Simulation summary

We ran PBEsol on HSE06 geometries on a vacancy–S defect pair (VZn–SO) in zincite (ZnO) (charge +1, spin 1/2, about C1 symmetry, nucleus: Zn with 3 O at 1.95 to 1.96 Å and 1 S at 2.42 Å, 2.42 Å from the atom with the most spin) (remark: the isotropic part lacks core polarization) and found that its isotropic hyperfine coupling constant of ⁶⁷Zn is -6.20 MHz and its ⁶⁷Zn anisotropic hyperfine constant b (A∥ = a + 2b) is 1.26 MHz.

When C on Al's site next to Zn on Al's site in α-Al2O3 (R-3c) (charge +3, spin 3/2, about C3 symmetry, nucleus: Zn with 3 O at 1.88 Å, part of the defect, 5.19 Å from the atom with the most spin) is calculated with r²SCAN on HSE06 geometries (remark: a state with opposed spins is lower; the ground state is unsure; the isotropic part lacks core polarization), the isotropic hyperfine coupling constant of ⁶⁷Zn is 0.12 MHz and the ⁶⁷Zn anisotropic hyperfine constant b (A∥ = a + 2b) is 0.03 MHz.

We ran r²SCAN on HSE06 geometries on a Zn–N defect pair (ZnGa–NO) in β-Ga2O3 (charge +3, spin 1/2, on the Ga site with 4 O at a mean 1.84 Å and the O site with 3 Ga at a mean 1.91 Å, about Cs symmetry, nucleus: Zn with 3 O at 1.85 to 1.92 Å, part of the defect, 2.35 Å from the atom with the most spin) (remark: the isotropic part lacks core polarization) and found that its isotropic hyperfine coupling constant of ⁶⁷Zn is -8.22 MHz and its ⁶⁷Zn anisotropic hyperfine constant b (A∥ = a + 2b) is 3.02 MHz.

When Zn on a lattice site (ZnC) in cubic diamond (C) (charge -1, spin 1/2, about C3v symmetry, nucleus: Zn with 4 C at 1.78 to 1.85 Å, part of the defect, 1.85 Å from the atom with the most spin) is calculated with r²SCAN on HSE06 geometries (remark: the isotropic part lacks core polarization), the isotropic hyperfine coupling constant of ⁶⁷Zn is -29.6 MHz and the ⁶⁷Zn anisotropic hyperfine constant b (A∥ = a + 2b) is 27.1 MHz.

We ran DD-PBE0 on HSE06 geometries on a N–N defect pair (NO–NO) in monoclinic InGaZnO4 (P2/m, No. 10) (Ga and Zn ordered in rows, charge +2, spin 1, on the O site with 2 Ga and 2 Zn at a mean 1.99 Å and the O site with 3 In and 1 Zn at a mean 2.12 Å, about C1 symmetry, nucleus: Zn with 3 O at 1.89 to 2.02 Å and 2 N at 2.01 to 2.19 Å, 2.01 Å from the atom with the most spin) (remark: the ground state is unsure; the isotropic part lacks core polarization) and found that its isotropic hyperfine coupling constant of ⁶⁷Zn is -12.9 MHz and its ⁶⁷Zn anisotropic hyperfine constant b (A∥ = a + 2b) is 2.79 MHz.